Relaxed structures from a DFT study of the aqueous oxidation of the In-P bond of In(OH)2(H2O)-PH2 (a cluster model of InP) by Cl2; 3 further explicit waters, multistep oxidation

They can include metastable forms and fragments. Learned potentials proposed many of the starting structures.

The products' complex (2 Cl, 12 H, 1 In, 6 O and 1 P atoms, singlet), relaxed in B3LYP-D4 in a continuum of water:
22
pbc="F F F"
O 3.581 1.595 -0.487
In 0.245 0.064 -0.186
O 1.543 0.722 -1.976
O -0.736 -0.873 1.634
P -4.143 -0.473 0.216
Cl -0.715 -1.725 -1.58
Cl -1.492 1.799 -0.562
O -3.345 -0.89 1.429
O 1.487 1.207 1.071
O 1.968 -1.476 0.247
H -4.506 0.884 0.197
H 2.872 1.495 0.22
H -0.506 -0.381 2.439
H -1.739 -0.869 1.578
H -3.494 -0.691 -1.01
H -5.364 -1.162 0.103
H 2.837 -1.04 0.256
H 2.42 1.016 -1.598
H 1.047 2.042 1.295
H 4.257 0.935 -0.27
H 1.739 0.013 -2.61
H 2.045 -2.19 -0.408
